Calculated properties

GGA-PBE gives Ba2ZrSnO6 in Fm-3m (at 5 GPa) (remark: doubtful) a static ε_r of 26.9.
Measurements on unstrained CeO2 (Fm-3m) find a static permittivity of 26 (bulk). GGA-PBE gives ceria (cerium dioxide) (+4.5% axial strain in the [111] direction) a static ε_r of 32.6.
GGA-PBEsol predicts that ScGaN2 in P3m1 has a static ε_r of 12.9.
Experiment gives Hf0.5Zr0.5O2 (alloy, Pca21) a static permittivity of 33.66 (at 100 kHz, 12 nm ALD ferroelectric film between TiN electrodes, annealed at 500 °C, from butterfly-shaped voltage sweep, capacitance-voltage). GGA-PBEsol predicts that HfZrO4 (HZO) in P-4m2 (biaxial ε_∥ = -2%, (001) plane) has a static ε_r of 36.4.